Simulation summary

HSE run on rhombohedral SrSn4Se8 [#166] finished: calculated band gap including spin-orbit coupling = 0.00 eV
r²SCAN run on monoclinic Pd5Sb2Se2 [#12] finished: calculated band gap including spin-orbit coupling = 0.00 eV